Simulation summary

compound, symmetry, theory, result
ReSe2Cl12, Fdd2, r2SCAN+rVV10, nearest neighbours (Se–Cl) 2.18 Å; nearest neighbours (Re–Cl) 2.35 Å
Nb2VPd intermetallic, P4/mmm, r²SCAN, nearest neighbours (Nb–V) 2.69 Å; nearest neighbours (Nb–Pd) 2.83 Å
potassium sodium silver fluoride (K2NaAgF4), P2/m, r²SCAN, nearest neighbours (Na–F) 2.37 Å; nearest neighbours (Ag–F) 2.47 Å; nearest neighbours (K–F) 2.57 Å
calcium bismuth phosphide (Ca3BiP), Pnma, r2SCAN+rVV10, nearest neighbours (Ca–P) 2.78 Å; nearest neighbours (Ca–Bi) 3.21 Å
Ti4Ni3Pt2 intermetallic, C2/m, r²SCAN, nearest neighbours (Ti–Ni) 2.53 Å; nearest neighbours (Ti–Pt) 2.63 Å
lanthanum aluminum silicide (La3Al2Si4), C2/m, r²SCAN, nearest neighbours (Si–Si) 2.45 Å; nearest neighbours (Al–Si) 2.46 Å; nearest neighbours (La–Si) 3.01 Å
LiMg4PdAu2 intermetallic, R-3m, r²SCAN, nearest neighbours (Mg–Pd) 2.73 Å; nearest neighbours (Mg–Au) 2.75 Å; nearest neighbours (Li–Mg) 2.83 Å
Zr6Cu5Al, Immm, r²SCAN, nearest neighbours (Zr–Cu) 2.76 Å; nearest neighbours (Zr–Al) 2.88 Å
FePt2Cu2 intermetallic, C2/m, r²SCAN, nearest neighbours (Fe–Pt) 2.58 Å; nearest neighbours (Cu–Cu) 2.60 Å
sodium cerium gallium sulfide (NaCeGa4S8), Fddd, r²SCAN, nearest neighbours (Ga–S) 2.25 Å; nearest neighbours (Ce–S) 3.01 Å; nearest neighbours (Na–S) 3.05 Å
NbV2Mo, P4/mmm, r²SCAN, nearest neighbours (V–Mo) 2.65 Å; nearest neighbours (Nb–V) 2.74 Å
potassium thallium beryllium fluoride (KTl3Be2F8), P-3m1, r²SCAN, nearest neighbours (Be–F) 1.54 Å; nearest neighbours (Tl–F) 2.45 Å; nearest neighbours (K–F) 2.59 Å
TlSrLaBr6, P-31c, r2SCAN+rVV10, nearest neighbours (La–Br) 2.95 Å; nearest neighbours (Sr–Br) 3.04 Å; nearest neighbours (Tl–Br) 3.29 Å
barium lead oxide (BaPb3O4), P-62c, r²SCAN, nearest neighbours (Pb–O) 2.19 Å; nearest neighbours (Ba–O) 2.88 Å
TiV2Si2, P4/mbm, r²SCAN, nearest neighbours (Si–Si) 2.35 Å; nearest neighbours (V–Si) 2.45 Å; nearest neighbours (Ti–Si) 2.55 Å
ScPdAgGa, F-43m, r²SCAN, nearest neighbours (Pd–Ga) 2.79 Å; nearest neighbours (Sc–Ag) 2.79 Å; nearest neighbours (Sc–Pd) 2.79 Å